DFT results

We ran r2SCAN+rVV10 on a freestanding HfO<sub>2</sub> membrane with (101) faces and 8 cation layers, derived from the polar oIII polymorph (Pca2_1) (36 Å² surface cell with 1 O chemisorbed on each side in a peroxide configuration, polar along [001]) (remark: not checked against measurements; it may have no barrier to the lower form; only metastable) and found that its change from the bulk in the spacing between cation layers 1 and 2 (counted from the polarization's positive face) is -25.2 %, its change from the bulk in the spacing between cation layers 2 and 3 (counted from the polarization's positive face) is 13.0 %, its change from the bulk in the spacing between cation layers 3 and 4 (counted from the polarization's positive face) is -5.0 % and its change from the bulk in the spacing between cation layers 4 and 5 (counted from the polarization's positive face) is 1.1 %.